First-principles data

crystal; space group; method; remark; highest zone-center phonon [cm-1]
tetragonal tantalum germanide (Ta2Ge); I4/mmm, tetragonal; PET-MAD-S 1.6 (machine-learned potential); without LO-TO splitting; 184